Computed values

Within vdW-DF-C09, Sc4CSeS2 (Cccm) is found to have a density of states within about 0.4 eV of the Fermi level of 0.371 states/eV per atom. Within SOGGA, NbCo2 (I41/amd) is found to have a density of states within about 0.4 eV of the Fermi level of 0.743 states/eV per atom. Pb4Hg2Se3Te3 (Cm) (at 1.5 GPa) was studied in PBEsol, where its density of states within about 0.4 eV of the Fermi level equals 0.258 states/eV per atom. Ta6W5Nb (Immm) was studied in HSE06, where its density of states within about 0.4 eV of the Fermi level equals 0.731 states/eV per atom.